DFT results

According to AK13, C18H14O2Se2 (P-1) ((001)-plane biaxial strain: -1.5%) (remark: doubtful) has a hole effective mass (harmonic mean over directions) of 2.691 m_0.
According to TASK, ZnCu2SiTe3S (Pc) has a hole effective mass (harmonic mean over directions) of 0.470 m_0 and a median of the optical transition energies of 5.163 eV.
According to HSE06+D3(BJ), C10H8BrN3O2 (P21/m) ((001)-plane biaxial strain: -1%) (remark: doubtful: the k-points may have missed a band edge, or a crossing of bands) has a hole effective mass (harmonic mean over directions) of 4.278 m_0.
According to PBEsol, Ba2CdO3 (I4/mmm) has a hole effective mass (harmonic mean over directions) of 0.967 m_0, a shear modulus (VRH average) of 29.82 GPa, an isotropic Young's modulus in the Voigt–Reuss–Hill (VRH) scheme of 77.53 GPa, an elastic stiffness constant C11 of 109.2 GPa and an elastic stiffness constant C12 of 49.79 GPa.
According to r2SCAN+D4, C8H4N2S2 (P21/c) (at a pressure of 1.5 GPa) has a hole effective mass (harmonic mean over directions) of 2.151 m_0.
According to r2SCAN+rVV10, Cd4AtI7 (Cm) (remark: doubtful) has a hole effective mass (harmonic mean over directions) of 0.784 m_0.
At the r2SCAN+rVV10 level, BN (P-6m2) (uniaxially strained by +2% along [1-100]) (remark: doubtful) shows a hole effective mass (harmonic mean over directions) of 1.316 m_0.
At the SCC-DFTB+LJ (tight binding) level, C22H12S4 (P-1) (remark: doubtful) shows a hole effective mass (harmonic mean over directions) of 4.069 m_0.
At the PBEsol level, MgBe4SSe4 (R3m) ((10-10)-plane biaxial strain: +3%, cell clamped out of plane) shows a hole effective mass (harmonic mean over directions) of 0.568 m_0, a ΔE vs. the undeformed cell of 16.95 meV per atom and a ⟨σ_∥⟩ (tension positive) of 4.801 GPa.
At the PBEsol level, zircon-type LuVO4 (I41/amd) (uniaxially strained by -0.5% along [110]) (remark: doubtful) shows a hole effective mass (harmonic mean over directions) of 6.741 m_0.
According to LDA, Cs6RbKAg4P4 (Cm) has a hole effective mass (harmonic mean over directions) of 1.329 m_0.
According to r2SCAN+rVV10, Sn2ZnO3 (P21/m) has a hole effective mass (harmonic mean over directions) of 0.747 m_0.